Computed values

## SrMg5N2Sb2 (I4/mmm)
PET-OMAD-S (machine-learned potential) results
θD from elastic constants: 442.1 K

## ordered GaP0.4As0.6 (Imm2)
PET-OMat-S+D3(BJ) (machine-learned potential) results
θD from elastic constants: 352.4 K

## Cd5MgSSe5 (R3)
DFT (PBEsol) results
θD from elastic constants: 191.3 K

## AsHSr (R3m)
DFT (PBEsol) results
θD from elastic constants: 271.7 K

## Ca2BiI (R-3m)
DFT (PBEsol) results
θD from elastic constants: 173.9 K

## PS2Se2Tl (P1)
DFT (PBEsol) results
θD from elastic constants: 162.5 K

## CsLaO2 (R-3m)
DFT (PBEsol) results
θD from elastic constants: 286.4 K

## Cs2NaLiS2 (P-4m2)
DFT (PBEsol) results
θD from elastic constants: 203.3 K

## CaMgSe3Sr (C2/c)
PET-OMat-S (machine-learned potential) results
θD from elastic constants: 295.7 K

## AsIn3PSb (C222)
DFT (PBEsol) results
θD from elastic constants: 232.5 K

## ordered AlP0.8Sb0.2 (I-4)
PET-MAD-S 1.6 (machine-learned potential) results
θD from elastic constants: 454.9 K

## NbNi2 (P6/mmm)
DFT (PBEsol) results
θD from elastic constants: 322.4 K